r2SCAN+rVV10 run on bare TiN(100) surface, reaction WOCl4 → WOCl3* + Cl* at a full inhibitor layer of butanethiol (bound by BuSH → C4H9S* + ½ H2; 5.6 per nm²), less one molecule per cell,, 1.78 nm² cell (remark: other bonds change too; the inhibitors move aside, over an unknown barrier; the reference layer relaxed to a lower form) finished: W–Cl distance between the reacting atoms in the transition state = 3.17 Å, W–Ti distance between the reacting atoms in the transition state = 3.47 Å, Cl–Ti distance between the reacting atoms in the transition state = 4.94 Å